DFT results

compound & space group & case & theory & workfunction [eV] \\
\hline
CsCl-type IrSc & - & (100)-oriented surface & DFT (r2SCAN) & 3.6 \\
Ta5Mo4Co & P4/mmm & (110) surface & DFT (r2SCAN) & 4.7 \\
sillenite GaBi$_{12}$O$_{20}$ & - & (110)-oriented surface & DFT (r2SCAN) & 5.2 \\
orthorhombic CuPd$_{2}$Ca$_{3}$ & Pnma, orthorhombic & (102)-oriented surface & DFT (r2SCAN) & 2.9 \\
orthorhombic FeTaGe & Pnma, orthorhombic & (101)-oriented surface, no spin & DFT-PBEsol & 4.3 \\
orthorhombic Ni$_{5}$CaB$_{2}$ & Immm, orthorhombic & (001)-oriented surface, no spin & DFT (r2SCAN) & 3.0 \\
HfMn6Sn6 & P6/mmm & (10-11) surface & RPBE & 4.2 \\
cubic NbZr$_{3}$O & Pm$\bar{3}$m, cubic & (310)-oriented surface & DFT (r2SCAN) & 3.3 \\
hexagonal HfMgB$_{4}$ & P6/mmm, hexagonal & (0001)-oriented surface & DFT (r2SCAN) & 3.5 \\
hexagonal W$_{5}$N$_{6}$ & P6$_{3}$/mcm, hexagonal & (21$\bar{3}$0)-oriented surface & DFT (r2SCAN) & 4.7 \\
monoclinic Mo$_{2}$Nb$_{6}$Hf & C2/m, monoclinic & (110)-oriented surface & DFT (r2SCAN) & 3.6 \\
rhombohedral GdBaO$_{2}$ & R$\bar{3}$m, rhombohedral & (11$\bar{2}$6)-oriented surface & DFT (r2SCAN) & 2.4 \\